When tetragonal TiTa₂AgZnSn₂Ge [No. 75] is calculated with r2SCAN, the ΔHf is -0.2 eV per atom.